Computed values

- TaW2Mo (No. 15), (001) slab, film thickness 4.5 Å: GGA-PBEsol DOS within ~0.2 eV of EF 1.212 states/eV per atom
- YNi2B2C (No. 69): GGA-PBEsol DOS within ~0.4 eV of EF 0.411 states/eV per atom
- cubic Li2S, (111) slab, film thickness 9.9 Å: GGA-PBE average nearest-neighbour interatomic distance 2.452 Å, film thickness measured between the outermost atomic centers 7.960 Å, minimum atomic pair distance r_min 2.425 Å
- In5P2As3 (No. 160): PET-MAD-S 1.6 (machine-learned potential) G_Hill 26.01 GPa, aggregate Young's modulus Y (VRH) 68.08 GPa, C11 100.1 GPa, C12 41.74 GPa, C13 35.52 GPa, C33 108.0 GPa
- CdZnTe2 (No. 156), (11-20) slab, film thickness 11.0 Å: LDA electron affinity χ 3.89 eV
- ZnSnAs2 (No. 156), (11-20) slab, film thickness 4.2 Å: GGA-PBE ionization energy 5.33 eV
- MgFeF4 (No. 65), (100) slab, film thickness 6.7 Å: GGA-PBEsol average nearest-neighbour interatomic distance 1.963 Å, film thickness measured between the outermost atomic centers 6.264 Å, minimum atomic pair distance r_min 1.875 Å
- PdNiGeSi (Pmn21), (100) surface, 3.5 Å film: PET-OMat-S (machine-learned potential) surface energy σ 1.07 J/m^2
- YSc5In2N8 (No. 160), S replacing N (S_N) (site 7 of 8), 1-in-24 replacement: r²SCAN lattice constant a 3.277 Å, length of lattice vector c 63.74 Å, average nearest-neighbor distance at the 6-coordinate dopant site 2.514 Å, volumetric strain based on volume per atom 2.180 %
- CuPt-ordered InAlP2 (No. 160), (11-20) slab, film thickness 4.0 Å: HSE06@PBE electron affinity χ 3.43 eV
- TaNbO5 (No. 10): GGA-PBE calculated widest DOS gap near the Fermi level EF 1.726 eV, calculated energy separation between the highest filled and lowest empty states 1.726 eV
- bcc Au, (110) slab, film thickness 11.5 Å: LDA work function 5.60 eV; vs experiment: Au (fcc, Fm-3m): work function = 5.2 eV (single crystal, (110) face)
- W5Mo2C7 (Cm), neutral H interstitial, 42-atom cell, from the pure elements: SevenNet-0 (machine-learned potential) energy of formation 1.72 eV
- Ga2Al3P5 (No. 8), neutral Ga-site vacancy (V_Ga) (site 1 of 2), pure-element reservoirs, 30-atom supercell: LDA (remark: doubtful: it includes the strain energy of another functional's geometry) energy of formation 4.88 eV
- Nb3MoN4 (Pmm2), Sb substituting for Nb (site 3 of 3), 16.7% Sb: GGA-PBE DOS within ~0.4 eV of EF 0.341 states/eV per atom
- TiCrH (No. 38), (010) slab, film thickness 6.4 Å: PET-OMat-S (machine-learned potential) surface energy σ 1.86 J/m^2